DFT results

Al₂SbAs (P4̄m2), K in an interstitial position (Kᵢ), an ordered alloy; DD-RSH-CAM; shortest K–Al bond length, q = +1: 2.82 Å